{"formula": "Ca6OSn2", "sg": "Fm-3m, no. 225", "xc": "r2SCAN meta-GGA", "mean electron effective mass [m_e]": 0.13}